First-principles data

compound  symmetry  system  theory  remark  E_form [eV]
Sr₂AuAl  R3m  neutral vacant Sr site (VSr) (site 2 of 2), 52-atom host supercell, chemical potentials taken from the elemental phases  r2SCAN  -  2.00
BaMg9Al3  P-1  neutral Al vacancy (next to 2 Al and 8 Mg), 26-atom cell, from the pure elements  HSE06  doubtful: it includes the strain energy of another functional's geometry  0.83